| Formula | System | Theory | Remark | Result |
|---|---|---|---|---|
| (101)-oriented α-cristobalite SiO2 with a single-silanol surface concentration of 4.9 × 10¹⁴ cm⁻² | Si atom (in C5H15N2Si; bonded to 2 N and C, and to O of the surface) of the adsorbed product of the step O-H* + SiMe2(NMe2)2 → O-SiMe(NMe2)2* + CH4, coverage 0.61 per nm² | r2SCAN ΔSCF on r2SCAN+rVV10 geometries | not checked against measurements; the product may have lower forms | Si 2p3/2 core-level shift (CLS) referenced to Si with 2 N and 2 C bonded neighbours in an isolated SiMe2(NMe2)2 molecule 1.07 eV; initial-state part of the Si 2p3/2 shift (relative to Si bonded to 2 N and 2 C in gaseous SiMe2(NMe2)2) 1.53 eV; final-state (screening) part of the Si 2p3/2 shift (relative to Si bonded to 2 N and 2 C in gaseous SiMe2(NMe2)2) -0.46 eV |
| pristine ruthenium (0001) substrate | Si atom (bonded to N and 3 C) of intact adsorbed trimethyl(pyrrolidino)silane, coverage 0.99 per nm² | RPBE ΔSCF on r2SCAN+rVV10 geometries | not checked against measurements; the hole is probably overscreened in this small cell | core-level Si 2p3/2 binding-energy shift (relative to Si bonded to N and 3 C in gaseous SiMe3(NC4H8), after adding the adsorbate-free surface's work function) 0.29 eV |
| clean RuAl(110) | Si atom (in C3H9OSi; bonded to O and 3 C) of reacted SiMe3(OMe) (split into C3H9OSi (on Al and Ru) and CH3 (on Al and Ru)), coverage 1.00 per nm² | RPBE ΔSCF on r2SCAN+rVV10 geometries | not checked against measurements; other products may be lower | core-level Si 2p3/2 binding-energy shift (relative to Si bonded to O and 3 C in gaseous SiMe3(OMe), after adding the adsorbate-free surface's work function) -0.62 eV |
| hydroxylated α-Al2O3(0001), with 15.3 bridging OH per nm² | Si atom (in Cl3Si; bonded to 3 Cl, and to O of the surface) of the adsorbed product of the step O-H* + SiCl4 → O-SiCl3* + HCl, coverage 0.73 per nm² | r2SCAN ΔSCF on r2SCAN+rVV10 geometries | not checked against measurements; the product may have lower forms | Si 2p3/2 CLS relative to Si coordinated to 4 Cl in an isolated SiCl4 molecule -2.43 eV; initial-state contribution to the Si 2p3/2 core-level shift relative to Si bonded to 4 Cl in gas-phase SiCl4 -1.64 eV; core-hole screening part of the Si 2p3/2 CLS relative to Si coordinated to 4 Cl in an isolated SiCl4 molecule -0.79 eV |